With rev-vdW-DF2, we obtain for the reaction Ir(hfac)(CO)2* + O* → Ir(CF3C(O)CC(CF3)O)(CO)2* + OH* on Ir(111) (hfac: hexafluoroacetylacetonate) a C-H distance in the transition state (breaking bond) of 1.52 Å, a H-O distance in the transition state (forming bond) of 1.17 Å, a magnitude of the transition state's imaginary frequency (rigid slab) of 1217 cm-1, a net Bader charge on the adsorbate in the transition state of -1.24 e and a zero-point correction to the forward barrier of -0.17 eV. With rev-vdW-DF2, we obtain for the reaction CH3C(O)O* → CH2C(O)O* + H* on Rh(211) a C-H distance in the transition state (breaking bond) of 1.54 Å, a magnitude of the transition state's imaginary frequency (rigid slab) of 954 cm-1, a net Bader charge on the adsorbate in the transition state of -0.64 e and a zero-point correction to the forward barrier of -0.17 eV. With rev-vdW-DF2, we obtain for the surface reaction cyclo[C(C(C)(CH3))CHCHC(CH2)CHCH](a) → cyclo[C(C(C)(CH3))CHCC(CH2)CHCH](a) + H(a) on the Ru(0001) facet a C-H distance in the transition state (breaking bond) of 1.66 Å, a magnitude of the transition state's imaginary frequency (rigid slab) of 886 cm-1, a net Bader charge on the adsorbate in the transition state of -1.16 e and a zero-point correction to the forward barrier of -0.21 eV. Calculations on the surface reaction C2H6_ads → C2H5_ads + H_ads on NiAl(110), Al/Ni termination with rev-vdW-DF2 yield a C-H distance in the transition state (breaking bond) of 1.65 Å, a magnitude of the transition state's imaginary frequency (rigid slab) of 991 cm-1, a net Bader charge on the adsorbate in the transition state of -0.24 e and a zero-point correction to the forward barrier of -0.16 eV.